DFT results

PET-OMAD-S (machine-learned potential) run on AuInSn2 (R3m) (remark: doubtful: it relaxed to a cell whose proportions differ from the given one's by over 8%) finished: bulk modulus = 51 GPa
GGA-PBEsol run on Ta2Ni3Ge(10-10) slab (P6_3/mmc), 8.4 Å slab finished: density of states within about 0.2 eV of the Fermi level = 1.437 states/eV per atom
HSE06 run on β-Cr2N finished: density of states within about 0.4 eV of the Fermi level = 0.668 states/eV per atom
HISS run on rock-salt ZrN (Fm-3m), Ag substituting for Zr, 1 in 27 finished: density of states within about 0.4 eV of the Fermi level = 0.224 states/eV per atom
r2SCAN+rVV10 run on rhombohedral BiFeO3, Nb(Bi) center, 1-in-8 replacement finished: net spin moment of the cell = 2 μB, largest spin moment on one atom = 3.864 μB
AM05 run on C54 TiSi2 finished: density of states within about 0.4 eV of the Fermi level = 0.375 states/eV per atom
SevenNet-0 (machine-learned potential) run on Cd6S5Se (Pmmm), neutral Cd(i) center, 24-atom cell, μ_i = μ_i(pure element) finished: formation energy = 1.86 eV
GGA-PBEsol run on PtZnIn, (110) film, about 11 Å thick, with Ga for the outermost In (remark: doubtful) finished: density of states within about 0.2 eV of the Fermi level = 0.460 states/eV per atom
BEEF-vdW run on RuCu4Al10 (I4/mmm) finished: density of states within about 0.4 eV of the Fermi level = 0.367 states/eV per atom
GGA-PBEsol run on Cu8SiGe (P4/m) finished: formation energy = -0.06 eV/atom
PET-MAD-S 1.6 (machine-learned potential) run on Ga5As2Sb3 (Cm), neutral As(Sb) center (site 1 of 3), 30-atom cell, μ_i = μ_i(pure element) finished: formation energy = -0.42 eV
BEEF-vdW run on LiCe2O3H(100) slab (Immm), 6.9 Å slab finished: magnetic moment = 0.27 μB/atom